Simulation summary

Crystal  Symmetry  System  Method  Remark  Hole mass (harmonic mean over directions) [m_e]
Ge2SSe  P21/m  sheet, 1 layer  rev-vdW-DF2  doubtful  0.286